Relaxed structures from a DFT study of the etch step *AlF2 + *O + HF(g) + H2O(g) → *AlF2-F + *O-H + H2O(g) (HF splitting its H-F bond over AlF2 and O, with H2O as the proton's relay) on fluorinated α-Al2O3(0001), with 5.1 terminal F and 5.1 bridging F per nm²

They can include metastable forms, forms that only their symmetry keeps from distorting, and reference structures, such as a clean host or a free molecule. Many lattices were held, and may come from another functional. Learned potentials proposed many of the starting structures, and made any amorphous part.

A slab (56 Al, 29 F, 3 H and 71 O atoms), relaxed in r2SCAN+rVV10 with the first 42 atoms held:
159
Lattice="12.5758 0 0 -6.2879 10.891 0 0 0 27.5" pbc="T T F"
F 8.126 1.446 6.001
F 3.639 3.002 6.001
F -0.848 4.56 6
F 7.23 6.113 6.001
F 2.74 7.672 6
F -1.755 9.225 6
F 6.331 10.783 6
Al 0.031 0.167 7.603
Al 8.114 1.724 7.604
Al 3.624 3.28 7.603
Al -0.867 4.836 7.604
Al 7.217 6.391 7.604
Al 2.726 7.947 7.604
Al -1.766 9.503 7.603
F 8.436 0.029 8.319
F 3.944 1.584 8.319
F -0.547 3.14 8.318
F 7.538 4.697 8.318
F 3.046 6.253 8.318
F -1.445 7.808 8.318
F 6.639 9.364 8.318
O 11.106 0.622 8.385
O 1.325 1.072 8.357
O 6.614 2.178 8.385
O 9.409 2.628 8.357
O 2.123 3.734 8.385
O 4.918 4.184 8.357
O -2.368 5.29 8.385
O 0.427 5.74 8.357
O 5.716 6.846 8.385
O -4.065 7.295 8.357
O 1.225 8.402 8.385
O 4.02 8.852 8.357
O -3.267 9.957 8.384
O -0.472 10.407 8.357
Al 5.508 1.033 9.221
Al 1.017 2.589 9.221
Al 9.102 4.145 9.221
Al 4.61 5.701 9.221
Al 0.118 7.257 9.221
Al -4.372 8.813 9.221
Al 3.712 10.369 9.221
Al 2.664 0.471 9.538
Al 10.747 2.028 9.54
Al 6.258 3.584 9.54
Al 1.759 5.136 9.544
Al -2.727 6.693 9.542
Al 5.358 8.249 9.539
Al 0.866 9.804 9.54
O 4.292 0.11 10.466
O 6.812 0.524 10.482
O 9.612 0.896 10.461
O -0.202 1.668 10.466
O 2.322 2.082 10.485
O 5.119 2.455 10.463
O 7.883 3.221 10.462
O 10.407 3.635 10.489
O 0.622 4.009 10.472
O 3.39 4.779 10.466
O 5.914 5.197 10.487
O 8.715 5.566 10.461
O -1.101 6.335 10.467
O 1.423 6.744 10.488
O 4.22 7.121 10.467
O 6.981 7.897 10.455
O -3.065 8.312 10.481
O -0.269 8.677 10.469
O 2.495 9.441 10.466
O 5.015 9.86 10.488
O -4.76 10.239 10.464
Al 0.015 0.014 11.291
Al 8.102 1.565 11.281
Al 3.608 3.123 11.284
Al -0.892 4.68 11.314
Al 7.209 6.242 11.294
Al 2.707 7.784 11.293
Al -1.779 9.34 11.297
Al 5.376 1.028 11.807
Al 0.874 2.59 11.818
Al 8.974 4.143 11.826
Al 4.487 5.698 11.815
Al -0.029 7.248 11.823
Al -4.495 8.82 11.806
Al 3.585 10.361 11.813
O 8.352 0.129 12.629
O 11.161 0.513 12.617
O 1.104 0.935 12.648
O 3.867 1.695 12.647
O 6.661 2.064 12.613
O 9.186 2.477 12.643
O 2.166 3.628 12.621
O 4.697 4.04 12.647
O 7.459 4.813 12.626
O -2.312 5.176 12.623
O 5.764 6.737 12.634
O 8.282 7.182 12.611
O 1.275 8.282 12.622
O 6.571 9.485 12.637
O -3.212 9.866 12.629
O -0.692 10.265 12.648
O -0.634 3.249 12.67
O 0.199 5.595 12.652
O 2.975 6.357 12.662
O -1.535 7.918 12.659
O 3.803 8.696 12.652
Al 5.45 8.354 13.549
Al 2.728 0.572 13.574
Al 10.807 2.118 13.589
Al 6.358 3.687 13.562
Al 1.809 5.235 13.567
Al -2.7 6.782 13.621
Al 0.94 9.89 13.561
Al 12.463 0.005 13.878
Al 7.971 1.546 13.858
Al 3.472 3.119 13.862
Al -1.067 4.664 13.921
Al 7.116 6.228 13.892
Al 2.583 7.776 13.885
Al -1.906 9.349 13.884
O 6.877 0.401 14.724
F 9.559 0.955 14.731
O 2.375 1.978 14.727
O 7.643 3.04 14.75
O 5.978 5.085 14.717
F 8.674 5.823 14.674
O 1.475 6.638 14.735
O -3.012 8.241 14.742
O 2.274 9.292 14.747
O 5.071 9.745 14.713
O -0.42 1.509 14.766
F 5.031 2.586 14.787
O 10.432 3.509 14.78
F 0.539 4.12 14.811
O 3.152 4.622 14.759
O -1.313 6.196 14.771
O 6.752 7.751 14.752
F -0.337 8.798 14.794
F -4.831 10.352 14.798
O -2.197 10.874 14.782
F 4.117 7.205 14.896
Al 4.467 5.519 15.446
Al 5.394 0.916 15.46
Al 0.869 2.43 15.498
Al -0.026 7.109 15.499
Al -4.526 8.649 15.503
Al 3.572 10.192 15.506
Al 8.987 3.505 15.824
F 9.107 2.238 16.903
F 8.385 4.698 16.902
F 5.508 1.428 17.047
F 0.908 2.683 17.112
F 4.604 5.43 17.112
F -0.021 7.407 17.106
F -4.565 8.914 17.116
F 3.592 10.257 17.133
H 7.258 4.121 17.598
H 6.162 2.847 17.689
H 5.64 4.391 17.748
O 6.376 3.765 18.004

A slab (56 Al, 29 F, 3 H and 71 O atoms), relaxed in r2SCAN+rVV10 with the first 42 atoms held:
159
Lattice="12.5758 0 0 -6.2879 10.891 0 0 0 27.5" pbc="T T F"
F 8.126 1.446 6.001
F 3.639 3.002 6.001
F -0.848 4.56 6
F 7.23 6.113 6.001
F 2.74 7.672 6
F -1.755 9.225 6
F 6.331 10.783 6
Al 0.031 0.167 7.603
Al 8.114 1.724 7.604
Al 3.624 3.28 7.603
Al -0.867 4.836 7.604
Al 7.217 6.391 7.604
Al 2.726 7.947 7.604
Al -1.766 9.503 7.603
F 8.436 0.029 8.319
F 3.944 1.584 8.319
F -0.547 3.14 8.318
F 7.538 4.697 8.318
F 3.046 6.253 8.318
F -1.445 7.808 8.318
F 6.639 9.364 8.318
O 11.106 0.622 8.385
O 1.325 1.072 8.357
O 6.614 2.178 8.385
O 9.409 2.628 8.357
O 2.123 3.734 8.385
O 4.918 4.184 8.357
O -2.368 5.29 8.385
O 0.427 5.74 8.357
O 5.716 6.846 8.385
O -4.065 7.295 8.357
O 1.225 8.402 8.385
O 4.02 8.852 8.357
O -3.267 9.957 8.384
O -0.472 10.407 8.357
Al 5.508 1.033 9.221
Al 1.017 2.589 9.221
Al 9.102 4.145 9.221
Al 4.61 5.701 9.221
Al 0.118 7.257 9.221
Al -4.372 8.813 9.221
Al 3.712 10.369 9.221
Al 2.663 0.469 9.538
Al 10.749 2.027 9.54
Al 6.258 3.584 9.541
Al 1.762 5.139 9.54
Al -2.727 6.693 9.542
Al 5.358 8.251 9.537
Al 0.864 9.804 9.543
O 4.293 0.113 10.464
O 6.81 0.533 10.497
O 9.612 0.904 10.472
O -0.2 1.666 10.462
O 2.324 2.08 10.484
O 5.125 2.456 10.473
O 7.885 3.214 10.475
O 10.404 3.629 10.493
O 0.627 4.008 10.465
O 3.391 4.78 10.462
O 5.917 5.194 10.485
O 8.713 5.561 10.461
O -1.098 6.333 10.463
O 1.423 6.748 10.483
O 4.219 7.123 10.463
O 6.979 7.897 10.45
O -3.065 8.308 10.474
O -0.271 8.679 10.467
O 2.491 9.45 10.465
O 5.013 9.862 10.485
O -4.762 10.236 10.461
Al 0.015 0.01 11.291
Al 8.107 1.564 11.298
Al 3.603 3.123 11.287
Al -0.884 4.678 11.302
Al 7.206 6.246 11.293
Al 2.704 7.788 11.292
Al -1.785 9.34 11.29
Al 5.379 1.029 11.817
Al 0.884 2.585 11.813
Al 8.983 4.147 11.826
Al 4.478 5.71 11.807
Al -0.024 7.248 11.823
Al -4.505 8.812 11.805
Al 3.584 10.361 11.818
O 8.347 0.143 12.641
O 11.159 0.515 12.618
O 1.105 0.927 12.638
O 3.87 1.693 12.65
O 2.177 3.62 12.622
O 4.686 4.041 12.63
O 7.466 4.795 12.632
O -2.299 5.171 12.617
O 0.213 5.592 12.644
O 2.969 6.359 12.644
O 5.773 6.727 12.623
O 8.282 7.172 12.6
O 1.274 8.288 12.62
O 3.798 8.702 12.64
O 6.559 9.474 12.636
O -3.214 9.852 12.606
O -0.689 10.266 12.649
O 6.667 2.088 12.669
O 9.169 2.498 12.706
O -0.622 3.245 12.65
O -1.534 7.911 12.651
Al 6.298 3.721 13.496
Al 2.722 0.558 13.563
Al 10.837 2.115 13.586
Al 1.833 5.232 13.576
Al -2.697 6.768 13.621
Al 5.434 8.334 13.57
Al 0.934 9.892 13.573
Al 7.986 1.542 13.9
Al 3.474 3.105 13.881
Al -1.019 4.678 13.892
Al 7.121 6.226 13.896
Al 2.588 7.779 13.88
Al -1.916 9.322 13.867
Al 6.176 10.878 13.88
F 8.679 5.81 14.646
O 6.865 0.421 14.742
F 9.557 0.955 14.748
O 2.377 1.964 14.731
O 5.978 5.064 14.699
O 1.487 6.639 14.73
O -3.016 8.223 14.733
O 2.273 9.298 14.745
O 5.065 9.743 14.717
O -2.234 10.837 14.744
O -0.404 1.498 14.759
F 5.054 2.538 14.802
O 10.517 3.507 14.766
F 0.577 4.12 14.78
O 3.188 4.622 14.755
O -1.294 6.195 14.759
F 4.155 7.22 14.787
O 6.76 7.745 14.753
F -0.336 8.8 14.788
F -4.833 10.341 14.776
O 7.698 3.061 14.919
Al 5.337 0.831 15.483
Al 0.875 2.426 15.501
Al 4.488 5.526 15.5
Al -0.012 7.103 15.506
Al -4.52 8.642 15.511
Al 3.574 10.178 15.527
H 7.1 3.104 15.798
Al 9.254 3.556 15.97
F 9.293 2.209 16.935
F 8.826 4.838 16.932
F 5.334 1.064 17.111
F 0.861 2.744 17.101
O 6.438 3.432 17.053
F 4.48 5.82 17.105
F -0.014 7.399 17.11
F -4.548 8.984 17.106
F 3.574 10.262 17.151
H 6.217 2.668 17.611
H 6.999 4.042 17.558

A slab (56 Al, 29 F, 3 H and 71 O atoms), relaxed in r2SCAN+rVV10 with the first 42 atoms held:
159
Lattice="12.5758 0 0 -6.2879 10.891 0 0 0 27.5" pbc="T T F"
F 8.126 1.446 6.001
F 3.639 3.002 6.001
F -0.848 4.56 6
F 7.23 6.113 6.001
F 2.74 7.672 6
F -1.755 9.225 6
F 6.331 10.783 6
Al 0.031 0.167 7.603
Al 8.114 1.724 7.604
Al 3.624 3.28 7.603
Al -0.867 4.836 7.604
Al 7.217 6.391 7.604
Al 2.726 7.947 7.604
Al -1.766 9.503 7.603
F 8.436 0.029 8.319
F 3.944 1.584 8.319
F -0.547 3.14 8.318
F 7.538 4.697 8.318
F 3.046 6.253 8.318
F -1.445 7.808 8.318
F 6.639 9.364 8.318
O 11.106 0.622 8.385
O 1.325 1.072 8.357
O 6.614 2.178 8.385
O 9.409 2.628 8.357
O 2.123 3.734 8.385
O 4.918 4.184 8.357
O -2.368 5.29 8.385
O 0.427 5.74 8.357
O 5.716 6.846 8.385
O -4.065 7.295 8.357
O 1.225 8.402 8.385
O 4.02 8.852 8.357
O -3.267 9.957 8.384
O -0.472 10.407 8.357
Al 5.508 1.033 9.221
Al 1.017 2.589 9.221
Al 9.102 4.145 9.221
Al 4.61 5.701 9.221
Al 0.118 7.257 9.221
Al -4.372 8.813 9.221
Al 3.712 10.369 9.221
Al 2.665 0.47 9.539
Al 10.747 2.027 9.539
Al 6.257 3.583 9.543
Al 1.763 5.138 9.542
Al -2.728 6.693 9.542
Al 5.358 8.249 9.538
Al 0.864 9.805 9.542
O 4.291 0.113 10.469
O 6.811 0.527 10.489
O 9.611 0.897 10.463
O -0.199 1.666 10.464
O 2.323 2.082 10.489
O 5.12 2.455 10.47
O 7.883 3.22 10.464
O 10.408 3.633 10.484
O 0.628 4.009 10.467
O 3.391 4.777 10.468
O 5.913 5.195 10.486
O 8.712 5.565 10.461
O -1.1 6.336 10.465
O 1.422 6.747 10.486
O 4.22 7.122 10.464
O 6.982 7.895 10.456
O -3.066 8.31 10.481
O -0.272 8.678 10.469
O 2.492 9.445 10.464
O 5.015 9.86 10.484
O -4.761 10.238 10.464
Al 0.015 0.01 11.286
Al 8.102 1.567 11.291
Al 3.611 3.124 11.296
Al -0.888 4.678 11.296
Al 7.204 6.24 11.296
Al 2.708 7.786 11.289
Al -1.783 9.342 11.298
Al 5.379 1.032 11.819
Al 0.888 2.587 11.811
Al 8.966 4.146 11.822
Al 4.487 5.697 11.816
Al -0.027 7.252 11.823
Al -4.5 8.813 11.807
Al 3.58 10.363 11.809
O 8.353 0.139 12.637
O 11.162 0.512 12.61
O 6.662 2.076 12.636
O 9.185 2.483 12.643
O 2.171 3.623 12.632
O 7.452 4.81 12.63
O -2.312 5.174 12.612
O 0.206 5.592 12.646
O 2.971 6.364 12.645
O 5.766 6.737 12.626
O 8.282 7.173 12.617
O 1.27 8.292 12.626
O 3.795 8.707 12.643
O 6.563 9.478 12.636
O -3.216 9.856 12.622
O 1.108 0.934 12.653
O 3.865 1.699 12.659
O -0.619 3.245 12.652
O 4.698 4.041 12.654
O -1.535 7.914 12.661
O -0.692 10.263 12.651
Al 2.731 0.566 13.579
Al 10.813 2.115 13.558
Al 6.348 3.696 13.589
Al 1.83 5.242 13.562
Al -2.703 6.772 13.618
Al 5.432 8.341 13.561
Al 0.937 9.907 13.567
Al 7.968 1.569 13.882
Al 3.487 3.123 13.885
Al -1.046 4.67 13.883
Al 7.1 6.228 13.893
Al 2.582 7.785 13.878
Al -1.914 9.336 13.883
Al 6.177 10.882 13.869
O 6.869 0.418 14.73
F 9.553 0.972 14.735
O 10.48 3.497 14.741
O 5.966 5.095 14.731
F 8.656 5.779 14.68
O 1.478 6.643 14.726
O -3.018 8.222 14.744
O 5.068 9.747 14.713
O -0.427 1.495 14.758
O 2.372 1.986 14.761
F 5.042 2.571 14.814
O 7.679 3.084 14.78
F 0.55 4.126 14.808
O 3.165 4.634 14.76
O -1.313 6.187 14.752
F 4.14 7.236 14.804
O 6.756 7.753 14.751
F -0.348 8.791 14.825
O 2.27 9.297 14.759
F -4.834 10.351 14.791
O -2.216 10.862 14.755
Al 5.368 0.877 15.5
Al 0.845 2.444 15.454
Al 4.464 5.549 15.495
Al -0.029 7.095 15.49
Al -4.527 8.648 15.508
Al 3.572 10.203 15.492
Al 9.04 3.655 15.763
F 9.218 2.326 16.883
F 9.266 4.842 16.941
F 5.34 1.14 17.112
F 0.604 2.749 17.083
F 4.43 5.782 17.112
F -0.04 7.244 17.12
F -4.571 8.96 17.111
F 3.626 10.433 17.109
H 10.203 2.687 17.773
H -0.755 3.107 17.909
H -1.961 4.181 18.076
O -1.659 3.269 18.296

A slab (56 Al, 29 F, 3 H and 71 O atoms), relaxed in r2SCAN+rVV10 with the first 42 atoms held:
159
Lattice="12.5758 0 0 -6.2879 10.891 0 0 0 27.5" pbc="T T F"
F 8.126 1.446 6.001
F 3.639 3.002 6.001
F -0.848 4.56 6
F 7.23 6.113 6.001
F 2.74 7.672 6
F -1.755 9.225 6
F 6.331 10.783 6
Al 0.031 0.167 7.603
Al 8.114 1.724 7.604
Al 3.624 3.28 7.603
Al -0.867 4.836 7.604
Al 7.217 6.391 7.604
Al 2.726 7.947 7.604
Al -1.766 9.503 7.603
F 8.436 0.029 8.319
F 3.944 1.584 8.319
F -0.547 3.14 8.318
F 7.538 4.697 8.318
F 3.046 6.253 8.318
F -1.445 7.808 8.318
F 6.639 9.364 8.318
O 11.106 0.622 8.385
O 1.325 1.072 8.357
O 6.614 2.178 8.385
O 9.409 2.628 8.357
O 2.123 3.734 8.385
O 4.918 4.184 8.357
O -2.368 5.29 8.385
O 0.427 5.74 8.357
O 5.716 6.846 8.385
O -4.065 7.295 8.357
O 1.225 8.402 8.385
O 4.02 8.852 8.357
O -3.267 9.957 8.384
O -0.472 10.407 8.357
Al 5.508 1.033 9.221
Al 1.017 2.589 9.221
Al 9.102 4.145 9.221
Al 4.61 5.701 9.221
Al 0.118 7.257 9.221
Al -4.372 8.813 9.221
Al 3.712 10.369 9.221
Al 2.663 0.47 9.539
Al 10.748 2.028 9.54
Al 6.257 3.584 9.541
Al 1.761 5.137 9.543
Al -2.728 6.693 9.542
Al 5.358 8.249 9.539
Al 0.865 9.804 9.54
O 4.291 0.11 10.467
O 6.812 0.525 10.484
O 9.612 0.897 10.462
O -0.201 1.668 10.466
O 2.322 2.081 10.487
O 5.118 2.454 10.464
O 7.883 3.221 10.462
O 10.407 3.634 10.487
O 0.624 4.009 10.47
O 3.391 4.779 10.466
O 5.914 5.196 10.486
O 8.714 5.566 10.461
O -1.1 6.336 10.466
O 1.423 6.746 10.486
O 4.221 7.122 10.466
O 6.981 7.896 10.456
O -3.066 8.311 10.481
O -0.27 8.678 10.469
O 2.494 9.444 10.465
O 5.015 9.861 10.487
O -4.761 10.238 10.465
Al 0.015 0.012 11.292
Al 8.102 1.566 11.281
Al 3.608 3.123 11.289
Al -0.89 4.68 11.307
Al 7.206 6.241 11.296
Al 2.708 7.785 11.291
Al -1.782 9.34 11.296
Al 5.376 1.029 11.809
Al 0.878 2.589 11.817
Al 8.974 4.145 11.821
Al 4.487 5.697 11.816
Al -0.025 7.248 11.822
Al -4.501 8.816 11.809
Al 3.585 10.362 11.812
O 8.353 0.134 12.633
O 11.158 0.514 12.62
O 1.103 0.934 12.648
O 6.66 2.068 12.62
O 9.187 2.482 12.645
O 2.169 3.625 12.623
O 4.697 4.036 12.646
O 7.459 4.81 12.625
O -2.308 5.177 12.617
O 5.768 6.737 12.628
O 8.283 7.176 12.616
O 1.274 8.286 12.621
O 3.801 8.703 12.649
O 6.564 9.482 12.642
O -3.215 9.861 12.628
O 3.869 1.693 12.654
O -0.63 3.249 12.665
O 0.204 5.595 12.651
O 2.972 6.36 12.651
O -1.534 7.916 12.658
O -0.693 10.266 12.651
Al 2.725 0.57 13.574
Al 10.81 2.123 13.586
Al 6.35 3.694 13.563
Al 1.822 5.236 13.571
Al -2.697 6.776 13.614
Al 5.439 8.345 13.563
Al 0.939 9.893 13.559
Al 12.461 0.003 13.88
Al 7.972 1.556 13.859
Al 3.475 3.121 13.872
Al -1.047 4.671 13.906
Al 7.108 6.225 13.896
Al 2.586 7.777 13.88
Al -1.911 9.338 13.883
O 6.878 0.409 14.728
F 9.553 0.974 14.74
O 2.373 1.977 14.731
O 5.97 5.084 14.714
F 8.678 5.783 14.667
O 1.477 6.642 14.731
O -3.016 8.227 14.742
O 2.271 9.294 14.747
O 5.069 9.748 14.725
O -0.423 1.512 14.764
F 5.028 2.57 14.816
O 7.647 3.051 14.757
O 10.443 3.524 14.768
F 0.546 4.12 14.807
O 3.165 4.63 14.755
O -1.31 6.196 14.767
F 4.136 7.224 14.834
O 6.758 7.749 14.755
F -0.34 8.799 14.797
F -4.833 10.352 14.793
O -2.21 10.861 14.78
Al 5.379 0.897 15.454
Al 0.866 2.431 15.498
Al 4.472 5.532 15.485
Al -0.023 7.107 15.499
Al -4.525 8.648 15.508
Al 3.566 10.199 15.494
Al 8.979 3.659 15.761
F 9.161 2.332 16.889
F 8.448 4.744 16.932
F 5.504 1.281 17.078
F 0.867 2.677 17.114
F 4.52 5.644 17.118
F -0.025 7.397 17.108
F -4.554 8.953 17.113
F 3.521 10.394 17.114
H 8.159 2.44 17.779
H 6.51 2.227 17.933
H 7.204 3.68 18.123
O 7.282 2.723 18.321

A slab (56 Al, 29 F, 1 H and 70 O atoms), relaxed in r2SCAN+rVV10 with the first 42 atoms held:
156
Lattice="12.5758 0 0 -6.2879 10.891 0 0 0 27.5" pbc="T T F"
F 8.126 1.446 6.001
F 3.639 3.002 6.001
F -0.848 4.56 6
F 7.23 6.113 6.001
F 2.74 7.672 6
F -1.755 9.225 6
F 6.331 10.783 6
Al 0.031 0.167 7.603
Al 8.114 1.724 7.604
Al 3.624 3.28 7.603
Al -0.867 4.836 7.604
Al 7.217 6.391 7.604
Al 2.726 7.947 7.604
Al -1.766 9.503 7.603
F 8.436 0.029 8.319
F 3.944 1.584 8.319
F -0.547 3.14 8.318
F 7.538 4.697 8.318
F 3.046 6.253 8.318
F -1.445 7.808 8.318
F 6.639 9.364 8.318
O 11.106 0.622 8.385
O 1.325 1.072 8.357
O 6.614 2.178 8.385
O 9.409 2.628 8.357
O 2.123 3.734 8.385
O 4.918 4.184 8.357
O -2.368 5.29 8.385
O 0.427 5.74 8.357
O 5.716 6.846 8.385
O -4.065 7.295 8.357
O 1.225 8.402 8.385
O 4.02 8.852 8.357
O -3.267 9.957 8.384
O -0.472 10.407 8.357
Al 5.508 1.033 9.221
Al 1.017 2.589 9.221
Al 9.102 4.145 9.221
Al 4.61 5.701 9.221
Al 0.118 7.257 9.221
Al -4.372 8.813 9.221
Al 3.712 10.369 9.221
Al 2.662 0.469 9.539
Al 10.746 2.026 9.543
Al 6.256 3.58 9.542
Al 1.765 5.139 9.537
Al -2.728 6.692 9.543
Al 5.357 8.25 9.54
Al 0.866 9.807 9.539
O 4.289 0.11 10.463
O 6.812 0.525 10.486
O 9.61 0.905 10.471
O -0.2 1.666 10.461
O 2.321 2.08 10.483
O 5.117 2.454 10.462
O 7.884 3.223 10.473
O 10.403 3.638 10.491
O 0.63 4.011 10.459
O 3.39 4.781 10.46
O 5.914 5.191 10.485
O 8.713 5.566 10.47
O -1.101 6.333 10.466
O 1.422 6.752 10.484
O 4.219 7.123 10.462
O 6.988 7.887 10.468
O -3.069 8.302 10.49
O -0.272 8.678 10.462
O 2.492 9.451 10.461
O 5.017 9.861 10.483
O -4.76 10.23 10.463
Al 0.017 0.008 11.29
Al 8.095 1.566 11.31
Al 3.604 3.122 11.288
Al -0.878 4.672 11.286
Al 7.199 6.229 11.293
Al 2.708 7.795 11.291
Al -1.781 9.347 11.293
Al 5.376 1.029 11.812
Al 0.888 2.582 11.811
Al 8.97 4.145 11.837
Al 4.47 5.706 11.809
Al -0.008 7.259 11.81
Al -4.503 8.805 11.818
Al 3.577 10.371 11.814
O 11.162 0.511 12.615
O 1.108 0.922 12.637
O 3.864 1.695 12.642
O 6.664 2.073 12.613
O -0.623 3.254 12.63
O 2.173 3.626 12.614
O 4.685 4.042 12.628
O -2.326 5.184 12.646
O 0.206 5.602 12.637
O 2.961 6.368 12.639
O 5.765 6.738 12.613
O -1.518 7.924 12.642
O 1.274 8.303 12.618
O 3.793 8.713 12.634
O 6.56 9.469 12.642
O -3.216 9.846 12.624
O -0.695 10.268 12.643
O 8.363 0.157 12.65
O 9.182 2.503 12.686
O 7.454 4.814 12.654
O 8.295 7.142 12.661
Al 6.287 3.682 13.522
Al 2.731 0.567 13.572
Al 10.836 2.103 13.565
Al 1.836 5.239 13.577
Al -2.639 6.8 13.567
Al 5.408 8.347 13.573
Al 0.939 9.922 13.571
Al 7.972 1.605 13.922
Al 3.464 3.114 13.882
Al -0.988 4.699 13.87
Al 7.064 6.242 13.881
Al 2.575 7.793 13.88
Al -1.909 9.341 13.886
Al 6.183 10.876 13.879
O 6.859 0.428 14.722
O -0.4 1.49 14.75
O 2.362 1.97 14.725
O -1.969 3.493 14.714
O 3.176 4.636 14.745
O 5.931 5.092 14.712
O 1.468 6.652 14.722
O 6.744 7.758 14.747
O -3.021 8.189 14.723
O 5.052 9.759 14.717
F 9.535 1.035 14.807
F 4.99 2.562 14.797
O 7.511 3.079 14.79
F 0.597 4.14 14.757
O -1.32 6.2 14.754
F 4.151 7.245 14.756
F -0.348 8.798 14.793
O 2.271 9.311 14.751
F -4.83 10.332 14.792
O -2.221 10.854 14.758
F 8.433 5.664 15.004
Al 5.358 0.882 15.501
Al 0.864 2.437 15.494
Al 4.44 5.554 15.537
Al -0.028 7.107 15.512
Al -4.525 8.639 15.503
Al 3.56 10.222 15.508
H 10.258 3.525 15.639
Al 7.853 4.229 16.062
F 9.299 3.802 16.795
F 5.391 1.174 17.104
F 0.8 2.776 17.086
F 4.224 5.971 17.094
F -0.055 7.391 17.115
F -4.526 8.899 17.11
F 3.549 10.496 17.113
F 6.752 4.693 17.188

A slab (56 Al, 29 F, 1 H and 70 O atoms), relaxed in r2SCAN+rVV10 with the first 42 atoms held:
156
Lattice="12.5758 0 0 -6.2879 10.891 0 0 0 27.5" pbc="T T F"
F 8.126 1.446 6.001
F 3.639 3.002 6.001
F -0.848 4.56 6
F 7.23 6.113 6.001
F 2.74 7.672 6
F -1.755 9.225 6
F 6.331 10.783 6
Al 0.031 0.167 7.603
Al 8.114 1.724 7.604
Al 3.624 3.28 7.603
Al -0.867 4.836 7.604
Al 7.217 6.391 7.604
Al 2.726 7.947 7.604
Al -1.766 9.503 7.603
F 8.436 0.029 8.319
F 3.944 1.584 8.319
F -0.547 3.14 8.318
F 7.538 4.697 8.318
F 3.046 6.253 8.318
F -1.445 7.808 8.318
F 6.639 9.364 8.318
O 11.106 0.622 8.385
O 1.325 1.072 8.357
O 6.614 2.178 8.385
O 9.409 2.628 8.357
O 2.123 3.734 8.385
O 4.918 4.184 8.357
O -2.368 5.29 8.385
O 0.427 5.74 8.357
O 5.716 6.846 8.385
O -4.065 7.295 8.357
O 1.225 8.402 8.385
O 4.02 8.852 8.357
O -3.267 9.957 8.384
O -0.472 10.407 8.357
Al 5.508 1.033 9.221
Al 1.017 2.589 9.221
Al 9.102 4.145 9.221
Al 4.61 5.701 9.221
Al 0.118 7.257 9.221
Al -4.372 8.813 9.221
Al 3.712 10.369 9.221
Al 2.661 0.47 9.539
Al 10.745 2.024 9.543
Al 6.256 3.581 9.543
Al 1.767 5.14 9.538
Al -2.731 6.694 9.54
Al 5.359 8.251 9.542
Al 0.868 9.807 9.539
O 4.288 0.111 10.46
O 6.813 0.524 10.482
O 9.608 0.904 10.472
O -0.202 1.668 10.463
O 2.319 2.081 10.485
O 5.116 2.455 10.462
O 7.886 3.223 10.474
O 10.404 3.633 10.486
O 0.628 4.011 10.459
O 3.392 4.782 10.463
O 5.917 5.192 10.491
O 8.712 5.566 10.468
O -1.098 6.337 10.456
O 1.427 6.752 10.484
O 4.224 7.123 10.466
O 6.985 7.89 10.467
O -3.069 8.305 10.483
O -0.269 8.678 10.461
O 2.496 9.449 10.464
O 5.016 9.864 10.488
O -4.764 10.234 10.464
Al 0.014 0.013 11.297
Al 8.093 1.566 11.3
Al 3.604 3.123 11.291
Al -0.885 4.678 11.266
Al 7.202 6.235 11.306
Al 2.713 7.794 11.295
Al -1.782 9.345 11.287
Al 5.373 1.029 11.811
Al 0.883 2.584 11.814
Al 8.975 4.141 11.834
Al 4.483 5.705 11.815
Al -0.007 7.26 11.806
Al -4.507 8.812 11.814
Al 3.586 10.371 11.822
O 8.357 0.14 12.648
O 11.149 0.527 12.634
O 1.098 0.929 12.644
O 3.86 1.695 12.641
O 6.666 2.068 12.605
O -0.627 3.251 12.641
O 2.173 3.627 12.617
O 4.689 4.042 12.637
O -2.302 5.188 12.607
O 0.22 5.601 12.626
O 2.973 6.367 12.648
O 5.778 6.73 12.632
O 8.294 7.153 12.646
O -1.522 7.919 12.631
O 1.281 8.293 12.617
O 3.803 8.708 12.645
O 6.56 9.476 12.648
O -3.219 9.85 12.617
O -0.697 10.263 12.633
O 9.182 2.503 12.696
O 7.473 4.811 12.668
Al 6.291 3.691 13.54
Al 2.725 0.566 13.573
Al 10.802 2.156 13.627
Al 1.845 5.239 13.576
Al -2.662 6.801 13.552
Al 5.434 8.341 13.578
Al 0.929 9.892 13.572
Al -0.956 4.691 13.819
Al 12.45 0.011 13.883
Al 7.965 1.54 13.89
Al 3.463 3.11 13.887
Al 7.103 6.21 13.917
Al 2.583 7.786 13.887
Al -1.905 9.346 13.874
O 6.848 0.392 14.717
O 2.351 1.972 14.723
O 7.481 2.996 14.74
O 3.177 4.636 14.75
O 5.962 5.085 14.728
O -1.313 6.187 14.734
O 1.464 6.645 14.725
O -3.007 8.208 14.719
O 5.065 9.752 14.73
F 9.531 1.036 14.811
O -0.428 1.524 14.766
F 4.976 2.554 14.807
O -2.023 3.606 14.782
F 0.595 4.139 14.763
F 8.737 5.74 14.848
F 4.149 7.236 14.797
O 6.779 7.741 14.76
F -0.341 8.784 14.754
O 2.28 9.304 14.751
F -4.841 10.35 14.792
O -2.226 10.855 14.751
Al 5.356 0.872 15.5
Al 0.862 2.443 15.506
Al 4.466 5.542 15.509
Al -0.028 7.102 15.534
Al -4.507 8.664 15.5
Al 3.566 10.214 15.511
H 7.66 3.321 15.654
Al 9.809 4.609 16.012
F 8.477 3.95 16.784
F 5.375 1.162 17.103
F 0.826 2.739 17.107
F -1.79 5.306 17.135
F 4.456 5.815 17.114
F 0.022 7.567 17.091
F -4.517 8.922 17.108
F 3.562 10.496 17.114
